- corundum (alumina), iron in an interstitial position (Fe_i), charge 0, spin 1, about S6 symmetry, nucleus: Al with 6 O at 1.85 to 1.98 Å, 2.79 Å from the atom with the most spin, mean of 6 alike: r2SCAN on HSE06 geometries ²⁷Al CQ 1.76 MHz, site spin magnetisation (Voronoi-cell integration) -0.003 electrons
- w-aluminum nitride, carbon substituting for aluminum (CAl), charge -2, spin 1/2, about Cs symmetry, nucleus: Al with 4 N at 1.83 to 1.91 Å, 4.39 Å from the atom with the most spin: DD-PBE0 on HSE06 geometries (remark: this charge is never the stable one) ²⁷Al CQ 3.43 MHz, site spin magnetisation (Voronoi-cell integration) 0.003 electrons